Calculated properties

crystal  space group  method  result
AgBaPoF  P4/nmm  r²SCAN+rVV10  2p-projected electron count per F site in the occupied bands 5.7; mean energy of the filled fluorine 2p states measured from the valence band edge -5.64 eV
Ga3Rh2Ca  Cmcm  r2SCAN  4d-projected electron count per Rh site in the occupied bands 8.4; E_F-referenced center of mass of the occupied Rh 4d partial DOS -2.72 eV; 4s-projected electron count per Ga site in the occupied bands 1.1; E_F-referenced center of mass of the occupied Ga 4s partial DOS -6.96 eV; 4p-projected electron count per Ga site in the occupied bands 2.2; E_F-referenced center of mass of the occupied Ga 4p partial DOS -3.35 eV
RhZrHfSc  P4mm  r2SCAN  density of states at the Fermi level with spin-orbit coupling 0.80 per eV per atom; cohesive energy with SOC 5.71 eV atom⁻¹
TlOsHCl6  Cm  r²SCAN+rVV10  mean atomic volume 25.4 Å³/atom
Cu4RuZr5  P4/mmm  r2SCAN  mean Bader charge on zirconium atoms 1.32 e; mean Bader charge on ruthenium atoms -1.64 e; mean Bader charge on copper atoms -1.24 e
PaHgKCl6  P-31c  r²SCAN+rVV10  mean Bader charge on potassium atoms 0.89 e; mean Bader charge on mercury atoms 0.07 e; mean Bader charge on protactinium atoms 2.66 e; mean Bader charge on chlorine atoms -0.60 e
Cu2KRb3F9  P-3m1  r²SCAN shifted to the HSE06 gap  n(E ⊥ c) at 589 nm 1.40; refractive index along the c axis at 589 nm 1.45
Th4CSe3  Cmmm  HSE06  calculated E_gap 0.00 eV
IrNi2Si  P4/mmm  r2SCAN  interband ε_2 averaged over 800–2500 nm 51
Zn2LuNaF8  I422  r2SCAN  electric field gradient V_zz at Na 0.35 ×10²¹ V/m²; Na quadrupolar asymmetry parameter η_Q 0.00; magnitude of C_Q(Na) 0.883 MHz; highest nuclear quadrupole resonance frequency of sodium 0.442 MHz; electric field gradient V_zz at Lu 3.51 ×10²¹ V/m²; Lu quadrupolar asymmetry parameter η_Q 0.00
Ir2ZnSn  I4/mmm  r2SCAN  volume-normalised absorption cross-section of a small spherical particle in water over 400–700 nm 19 μm²/μm³; volume-normalised absorption cross-section of a small spherical particle in water over 700–1350 nm 7.3 μm²/μm³
Ac3SbS6  Cmc21  r²SCAN+rVV10  3p-projected electron count per S site in the occupied bands 4.6; mean energy of the filled sulfur 3p states measured from the valence band edge -2.05 eV
Fe3VSi2  P-3m1  r2SCAN  formation enthalpy -0.32 eV atom⁻¹
Ag2Rh3Ca8  Cmmm  r2SCAN  electric field gradient V_zz at Ag -2.41 ×10²¹ V/m²; Ag quadrupolar asymmetry parameter η_Q 0.00
Ta6Mo5Sn  Immm  r2SCAN  interband ε_2 averaged over 800–2500 nm 47
TaRbTe3  P63/mmc  r²SCAN+rVV10  CIELAB lightness L* 61; CIELAB a* 13; b* value 12; C* (CIELAB color) 18
Cu2Na2Si4O11  P-1  r²SCAN+U  magnitude of C_Q(Cu) 81.0 MHz; highest nuclear quadrupole resonance frequency of copper 40.9 MHz
Ga3Pd2Ce  P6/mmm  r2SCAN  calculated E_gap 0.00 eV
Ga2MnHf6  P-62m  r2SCAN  largest spin magnetic moment in an atom-centered sphere 2.48 Bohr magnetons
FeGa2Se4  I-4  r2SCAN  electric field gradient V_zz at Fe -14.4 ×10²¹ V/m²; Fe quadrupolar asymmetry parameter η_Q 0.51; electric field gradient V_zz at Se -20.7 ×10²¹ V/m²; Se quadrupolar asymmetry parameter η_Q 0.63
Ra2N2H  C2/c  r2SCAN  electric field gradient V_zz at Ra -9.39 ×10²¹ V/m²; Ra quadrupolar asymmetry parameter η_Q 0.40; electric field gradient V_zz at N -4.22 ×10²¹ V/m²; N quadrupolar asymmetry parameter η_Q 0.45; magnitude of C_Q(N) 2.08 MHz; highest nuclear quadrupole resonance frequency of nitrogen 1.80 MHz
Pd3B  Imm2  r2SCAN  free-carrier plasma energy without interband screening 5.35 eV; smallest principal Drude plasma energy ħω_p 4.87 eV; plasmonic FOM (−Re ε/Im ε) at 633 nm 0.45; α_s (opaque sample) 37 %; luminous transmittance T_lum for a 10 nm thin film 28 %; width of the hyperbolic region 0.00 eV
Ga2AgBa5  I4/mcm  r2SCAN  electric field gradient V_zz at Ag -7.96 ×10²¹ V/m²; Ag quadrupolar asymmetry parameter η_Q 0.00; electric field gradient V_zz at Ga 5.79 ×10²¹ V/m²; Ga quadrupolar asymmetry parameter η_Q 0.88; magnitude of C_Q(Ga) 24.0 MHz; highest nuclear quadrupole resonance frequency of gallium 13.4 MHz
AuCuBa2P2  P-6m2  r²SCAN+rVV10  DOS at E_F 0.13 per eV per atom